Simulation summary

Calculations on Cu4LaPd in R3m, No. 160 (at a pressure of 9 GPa) with RPBE yield a density of electronic states g(E) within roughly 0.2 eV on either side of the Fermi level of 0.474 states/eV per atom.
Calculations on α-tungsten monoboride (under biaxial strain of -3% in the (001) plane) with LDA yield a density of electronic states g(E) within roughly 0.2 eV on either side of the Fermi level of 0.290 states/eV per atom and an average of the two in-plane principal stresses (tension taken as positive) of -21.06 GPa.
Calculations on Ag3CuIn2Sn2 in Pm (+2.4% biaxial strain in the (100) plane, other dimensions held) with PBE yield a density of electronic states g(E) within roughly 0.2 eV on either side of the Fermi level of 0.409 states/eV per atom and an average of the two in-plane principal stresses (tension taken as positive) of 2.580 GPa.
Calculations on Mo7W in Im-3m (-3% uniaxial strain along [001]) with PBE yield a density of electronic states g(E) within roughly 0.2 eV on either side of the Fermi level of 0.562 states/eV per atom.